Simulation summary

formula	symmetry	case	method	result
ScZn2SbO6	R3	under uniaxial strain of +3.6% in the [0001] direction, other dimensions fixed	r²SCAN	mean distance to the nearest neighbour 2.006 Å; shortest distance from Sc to its first shell of neighbours 2.084 Å; longest distance from Sc to its first shell of neighbours 2.197 Å
Pb3Sn2Se4Te	R3m	+6.75% shear strain between [0001] and [1-100]	r²SCAN	mean distance to the nearest neighbour 2.937 Å; shortest distance from Sn to its first shell of neighbours 2.855 Å; longest distance from Sn to its first shell of neighbours 3.329 Å
Zn4AsPN6	Cm	under biaxial strain of +2% in the (010) plane, other dimensions fixed	r²SCAN	mean distance to the nearest neighbour 1.813 Å; shortest distance from P to its first shell of neighbours 1.631 Å; longest distance from P to its first shell of neighbours 1.741 Å
TiMoAl	P63/mmc	same cell size and shape as TiNbAl	r²SCAN	mean distance to the nearest neighbour 2.682 Å; mean distance from the Mo site to its 14 nearest neighbours 2.951 Å